First-principles data

bare m-HfO2(001) with adsorbed O3, coverage 0.95 per nm², reacted: split into O2 (on Hf) and O (on Hf and O), 1 O-O bond opened / HSE06-D3//r2SCAN+rVV10 (remark: the surface is metastable, as it has a lower form; other products may be lower) / reactive adsorption energy E_ads vs. gas-phase adsorbate (more negative = stronger binding): -1.49 eV
C2H4/Si(100)-(2×1)-H (one H bonded to each dimer atom), coverage 0.85 per nm², reacted: C2H5 (with H from the surface, on Si) / HSE06-D3//r2SCAN+rVV10 (remark: not checked against measurements; other products may be lower) / reactive adsorption energy E_ads vs. gas-phase adsorbate (more negative = stronger binding): -1.77 eV
Si2H6 adsorbed on bare Mo(110), coverage 0.89 per nm², reacted: split into 2 × SiH3 (on Mo), 1 Si-Si bond opened / vdW-DF2 (remark: the same calculation in r2SCAN+rVV10 missed its lab check; other products may be lower) / reactive adsorption energy E_ads vs. gas-phase adsorbate (more negative = stronger binding): -2.66 eV
AlHMe2 adsorbed on bare Ir(111), coverage 0.98 per nm², reacted: split into AlCH3 (on Ir), H (on Ir) and CH3 (on Ir), 1 Al-H and 1 Al-C bonds opened / rev-vdW-DF2 (remark: the same calculation in r2SCAN+rVV10 missed its lab check; counts from the monomer, though the vapour can be largely dimers; other products may be lower) / reactive adsorption energy E_ads vs. gas-phase adsorbate (more negative = stronger binding): -3.51 eV
atomic H adsorbed on Ge(110), with one H on each top Ge atom, coverage 0.74 per nm², reacted: H2 (with H from the surface, unbound) / ωB97M-V//r2SCAN+rVV10 (remark: not checked against measurements; other products may be lower) / reactive adsorption energy E_ads vs. gas-phase adsorbate (more negative = stronger binding): -1.40 eV
CH2 adsorbed on the hydrogen-terminated Si0.5Ge0.5(100) surface with a (2×1) dimer reconstruction and a single H on each dimer atom, coverage 0.82 per nm², reacted: CH3 (with H from the surface, on Si) / ωB97M-V//r2SCAN+rVV10 (remark: not checked against measurements; one random arrangement of the alloy; other products may be lower) / reactive adsorption energy E_ads vs. gas-phase adsorbate (more negative = stronger binding): -5.03 eV
ClF3 on alpha-cristobalite SiO2(101) bearing 4.9 surface Si-CH3 groups per nm², coverage 0.61 per nm², reacted: split into FCl (unbound), CH3F (with CH3 from the surface, unbound) and F (on Si), 2 Cl-F bonds opened / RPBE-D3//r2SCAN+rVV10 (remark: not checked against measurements; other products may be lower) / reactive adsorption energy E_ads vs. gas-phase adsorbate (more negative = stronger binding): -4.60 eV
PCl3 adsorbed on bare Cu(111), coverage 1.14 per nm², reacted: split into P (on Cu) and 3 × Cl (on Cu), 3 P-Cl bonds opened / vdW-DF2 (remark: the same calculation in r2SCAN+rVV10 missed its lab check; the product may have another structure in this method; other products may be lower) / reactive adsorption energy E_ads vs. gas-phase adsorbate (more negative = stronger binding): -2.50 eV
PCl3 adsorbed on the clean α-Al2O3(0001) surface, coverage 0.73 per nm², reacted: split into P (on O) and 3 × Cl (on Al), 3 P-Cl bonds opened / RPBE-D3//r2SCAN+rVV10 (remark: not checked against measurements; other products may be lower) / reactive adsorption energy E_ads vs. gas-phase adsorbate (more negative = stronger binding): -4.57 eV
adsorbed SiBr4 on clean CoSi2(111) with a Si–Co–Si triple layer as the outermost layer, coverage 0.91 per nm², reacted: split into SiBr2 (on Co and Si) and 2 × Br (on Co and Si), 2 Br-Si bonds opened / vdW-DF2 (remark: not checked against measurements; other products may be lower) / reactive adsorption energy E_ads vs. gas-phase adsorbate (more negative = stronger binding): -0.78 eV
hydroxylated β-Ga2O3(010) (5.8 terminal + 5.8 bridging OH per nm²) with adsorbed WF6, coverage 0.73 per nm², reacted: WOF6 (with O from the surface, on Ga) / RPBE-D3//r2SCAN+rVV10 (remark: not checked against measurements; other products may be lower) / reactive adsorption energy E_ads vs. gas-phase adsorbate (more negative = stronger binding): -1.13 eV
GaMe3 adsorbed on hydroxylated wurtzite ZnO(0001), with 5.6 bridging OH per nm², coverage 0.92 per nm², reacted: split into GaC2H6 (on O) and CH3 (on Zn), 1 Ga-C bond opened / HSE06-D3//r2SCAN+rVV10 (remark: not checked against measurements; the slab has an unscreened polarization field; other products may be lower) / reactive adsorption energy E_ads vs. gas-phase adsorbate (more negative = stronger binding): -2.27 eV
Si2Cl6 on bare TiO2 anatase (101), coverage 0.86 per nm², reacted: split into SiOCl3 (with O from the surface, unbound), Cl (on Ti) and SiCl2 (on O), 1 Si-Si and 1 Si-Cl bonds opened / r2SCAN+rVV10 (remark: not checked against measurements; electrons probably enter the slab's conduction band, so it's sensitive to the cell and method; other products may be lower) / reactive adsorption energy E_ads vs. gas-phase adsorbate (more negative = stronger binding): -1.92 eV
GaMe3 adsorbed on bare β-Si3N4(0001), coverage 0.67 per nm², reacted: split into Ga (on N) and 3 × CH3 (on Si), 3 Ga-C bonds opened / rev-vdW-DF2//r2SCAN+rVV10 (remark: not checked against measurements; the surface is metastable, as it has a lower form) / reactive adsorption energy E_ads vs. gas-phase adsorbate (more negative = stronger binding): -6.53 eV
HfCl4 adsorbed on hydroxylated bixbyite Y2O3(111), with 3.1 bridging OH per nm², coverage 0.52 per nm², reacted: split into HfCl3 (on O and Y) and Cl (on Y), 1 Hf-Cl bond opened / ωB97M-V//r2SCAN+rVV10 (remark: not checked against measurements; other products may be lower) / reactive adsorption energy E_ads vs. gas-phase adsorbate (more negative = stronger binding): -5.65 eV
B2H6 on bare C54-phase TiSi2(001), coverage 0.64 per nm², reacted: 1 of its B on 1 Ti, 1 of its B on 1 Si and 1 Ti, 3 of its H on 1 Ti, rearranged, and in the adsorbate 1 B-H bond opened / rev-vdW-DF2 (remark: not checked against measurements; the thin slab distorts; the surface is metastable, as it has a lower form; other products may be lower) / reactive adsorption energy E_ads vs. gas-phase adsorbate (more negative = stronger binding): -1.38 eV
trisilylamine adsorbed on bare W(110), coverage 0.88 per nm², reacted: split into Si3NH8 (on W) and H (on W), 1 Si-H bond opened / vdW-DF2 (remark: the same calculation in r2SCAN+rVV10 missed its lab check; other products may be lower) / reactive adsorption energy E_ads vs. gas-phase adsorbate (more negative = stronger binding): -3.18 eV
MeCHO adsorbed on bare Ru(0001), coverage 0.99 per nm², reacted: split into C2H3O (on Ru) and H (on Ru), 1 C-H bond opened / rev-vdW-DF2 (remark: the same calculation in r2SCAN+rVV10 missed its lab check; other products may be lower) / reactive adsorption energy E_ads vs. gas-phase adsorbate (more negative = stronger binding): -1.65 eV
HCl on GaN(0001) carrying F at a 3:4 ratio to the top Ga atoms, coverage 0.95 per nm², reacted: split into Cl (on Ga) and H (on F), 1 Cl-H bond opened / RPBE-D3//r2SCAN+rVV10 (remark: not checked against measurements; the slab has an unscreened polarization field; other products may be lower) / reactive adsorption energy E_ads vs. gas-phase adsorbate (more negative = stronger binding): -1.11 eV
HfCp(NMe2)3 adsorbed on bare AlN(10-10), coverage 0.59 per nm², reacted: split into HfC9H17N2 (on Al and N) and C2H6N (on Al), 1 Hf-N bond opened / RPBE-D3//r2SCAN+rVV10 (remark: not checked against measurements; other products may be lower) / reactive adsorption energy E_ads vs. gas-phase adsorbate (more negative = stronger binding): -4.58 eV